Calculated properties

crystal, space group, functional, result, observed
LiLu(CN2)2, "Pbcn, no. 60", r2SCAN meta-GGA, effective electron mass in the a direction 1.0 m₀; b-axis electron effective mass 1.5 m₀; electron effective mass along [001] 1.9 m₀, -
Li2TiOS2, "P2_1/c, no. 14", r2SCAN shifted to the HSE06 gap, "E_onset (direct absorption, α = 1/μm) 3.47 eV; theoretical offset of the absorption onset above the band gap 0.14 eV; E_onset (direct absorption, α = 10/μm) 3.62 eV; absorption coefficient at 589 nm from direct transitions 0.00 per μm; theoretical maximum power conversion efficiency of a 0.5 μm thick solar cell from direct absorption 1.3 %", -
kesterite-type Cu2ZnGeTe4, -, r2SCAN+rVV10, shear modulus of elasticity 26.9 GPa; Young's modulus 69.8 GPa; negative ratio of transverse to axial strain 0.30; density 6.02 g/cc; bulk modulus 57.1 GPa; universal anisotropic index 0.72, "Cu2ZnGeTe4 (stannite, I-42m): density = 6.067 g/cm³ (300 K, X-ray)"
InTaI6, "C2/m, no. 12", r2SCAN+rVV10, solar energy absorption of an opaque layer 68 %; fraction of daylight transmitted by a 10-nm-thick film 52 %; bandwidth of hyperbolic dispersion 0.92 eV; mean imaginary part of the interband dielectric function from 800 to 2500 nm 3.4, -
KSeF6, R-3m, HSE06 hybrid DFT, theoretical band-gap energy 1.74 eV, -
YCuSb2, "P4/nmm, no. 129", r2SCAN meta-GGA, reflectance (λ = 450 nm) 48 %; reflectance (λ = 550 nm) 48 %; reflectance (λ = 633 nm) 50 %; reflectance (λ = 650 nm) 50 %, -
PdAgAl2, "P4/mmm, no. 123", r2SCAN meta-GGA, reflectance (λ = 450 nm) 56 %; reflectance (λ = 550 nm) 56 %; reflectance (λ = 633 nm) 54 %; reflectance (λ = 650 nm) 53 %, -
RuIr2, P-3m1, r2SCAN meta-GGA, maximum ρλ over the transport axes 5.43 ×10⁻¹⁶ Ω m², -